{"compound": "[Ce(SO4)(H2O)7]²⁺(aq)", "system": "tricapped trigonal prismatic, singlet, ligand bound by 2 sulfuryl O; ligand, in any protonation state: sulfate", "method": "B3LYP-D4/C-PCM with no outer waters", "shortest bond length from Ce to the ligand's sulfuryl O [Å]": 2.323, "longest bond length from Ce to the ligand's sulfuryl O [Å]": 2.353, "d_min(Ce–OH2) [angstrom]": 2.462, "longest Ce–O(aqua) distance [angstrom]": 2.499}